Simulation summary

- ordered AlAs₀.₅Sb₀.₅ [Cm], (100) biaxial strain, ε = +1.6%: GGA-PBEsol lattice parameter a 21.65 angstrom, length of lattice vector b 4.259 angstrom, length of lattice vector c 7.369 angstrom, crystal density 3.907 g/cm^3, average nearest-neighbor distance 2.540 angstrom, min. Sb–1NN distance 2.625 angstrom
- wurtzite SiGe [P63mc]: GGA-PBEsol (remark: doubtful: it includes the strain energy of another functional's geometry) total energy with respect to the R3̄m structure 15.94 meV/atom
- ordered ScTa₀.₅Nb₀.₅O₄ [C2]: B3LYP theoretical electronic band gap 5.15 eV
- PbTiTe₃ [Amm2]: GGA-PBE average volume per atom 33.6 Å³/atom